MgIn3Bi in P-1 / r²SCAN+rVV10 / electron occupation of the 6p subshell per bismuth atom: 3.3 / EF-referenced center of mass of the occupied Bi 6p partial DOS: -2.83 eV
Na3Y2PuO6 in C2/m / r²SCAN shifted to the HSE06 gap / direct optical absorption onset E_onset at 1 μm⁻¹: 3.24 eV / computed E_onset − Eg: 0.29 eV / direct optical absorption onset E_onset at 10 μm⁻¹: 4.03 eV / direct contribution to the absorption coefficient at 589 nm: 0.00 per μm / ideal solar conversion efficiency of a 0.5 micron thick PV cell without phonon-assisted absorption: 2.4 %
orthorhombic PdF2 in Pbca / r2SCAN meta-GGA / computed smallest valence-to-conduction band separation at the same k-point: 1.04 eV
monoclinic LiCo(CO3)2·4H2O in Cc / r²SCAN+U+rVV10 / net spin moment: 0.00 μ_B/atom